Simulation summary

Q: What does HISS give for interstitial oxygen near the interface between amorphous HfO2 and the underlying amorphous InGa3Zn2O8 (6.3 Å into the amorphous InGa3Zn2O8 from interface 1, bonded to 1 Ga + 1 O at charge +1, bonded to 1 Ga + 1 In + 2 Zn at charge -2) (remark: one site in one model; not converged with the cell's size; the same calculation in HSE06 missed its lab check)?
A: The trap energy ET − EV for the 0/-2 transition, with respect to the a-InGa3Zn2O8 valence band is 2.76 eV.

Task: estimate the HISS result for N_O with added H near the a-Al2O3/a-InGa3Zn2O8 interface (in the amorphous InGa3Zn2O8, 6.3 Å away from interface 1) (remark: one site in one model; the passivant doesn't stay bonded at the defect; includes a wider rearrangement of the stack; an unsure charge correction; the same calculation in HSE06 missed its lab check).
Answer: trap energy ET − EV for the +6/+5 transition, with respect to the a-InGa3Zn2O8 valence band 2.09 eV